## C12H20Cl2PtS2 (space group P2_1/c, #14)
r2SCAN+rVV10 results
Bader volume averaged over Pt sites: 22.4 Å^3
Bader volume averaged over C sites: 8.3 Å^3
Bader volume averaged over H sites: 6.4 Å^3
Bader volume averaged over S sites: 20.5 Å^3
Bader volume averaged over Cl sites: 31.7 Å^3

## RbLi7Si2O8 (space group C2/m, #12)
r2SCAN shifted to the HSE06 gap results
direct optical absorption onset E_onset at 1 μm⁻¹: 7.33 eV
calculated onset energy in excess of the band gap Eg: 0.62 eV
direct optical absorption onset E_onset at 10 μm⁻¹: 7.87 eV
direct absorption coefficient at 589 nm: 0.00 per μm
ideal solar conversion efficiency of a 0.5 micron thick PV cell without phonon-assisted absorption: 0.0 %